r2SCAN meta-GGA gives an O atom (of a hydroxyl; neighbours Ga at 1.90 Å (which has 4 O), Ga at 1.97 Å (6 O); H at 1.021 Å; 1.02 Å from the defect) at interstitial H (charge -1; as a hydroxyl; nearest metals Ga at 2.4 Å, Ga at 2.5 Å, Zn at 2.5 Å, Zn at 2.7 Å and In at 2.9 Å) in InGaZnO₄ in a low-density amorphous state at 5.53 g/cm³ (remark: such values missed their lab check; a learned potential made the glass; metals trap two of the electrons, and in HSE06 such forms are almost never as stable as charge +1; includes a lasting rearrangement of the glass) a ¹⁷O NMR quadrupolar coupling parameter C_Q of 7.08 MHz and a quadrupolar asymmetry of 0.11.